DFT results

Within r²SCAN, interstitial H in amorphous In-Ga-Zn oxide (In:Ga:Zn = 5:1:3) (168-atom sample no. 5, Fermi level at the conduction band minimum, against ½H2) (remark: a learned potential made the glass; not checked against measurements; the trap may ionise in a larger cell) is found to have a lowest formation energy over all sites for a hydroxyl next to two trapped electrons at charge -1 of 0.57 eV. Within r2SCAN+rVV10, the rearranged hydroxylated hexagonal La2O3(0001) surface with OH groups, after substitution of Br for 10.0 OH per nm² (1.20 nm² surface cell) (remark: a rebuilt layer, which a real surface needn't reach; from a provisional projection) is found to have an ICOHP(Br-La), mean for added Br bonded to 2 La of -2.62 eV and a mean BO(Br–La) by ICOBI, added Br bonded to 2 La of 0.48. a two-atom system of uncharged Be and Mg in free space (zero of energy at infinitely separated atoms, lowest electronic state obtained) was studied in scalar-relativistic PBE0 (remark: not checked against measurements), where its interatomic potential at 1.2 Å equals 12.03 eV, its interatomic potential at 1.3 Å equals 9.423 eV, its interatomic potential at 1.4 Å equals 7.418 eV, its interatomic potential at 1.5 Å equals 5.865 eV, its interatomic potential at 1.6 Å equals 4.405 eV and its interatomic potential at 1.8 Å equals 2.444 eV. Ca-doped m-HfO2 (P21/c), 3.12 cat% Ca, with 1.56% compensating O vacancies (σ = 0, single SQS configuration, Hf31CaO63) was studied in PBEsol (remark: not checked against measurements), where its E − E_Pca2_1 equals -54.5 meV per formula unit.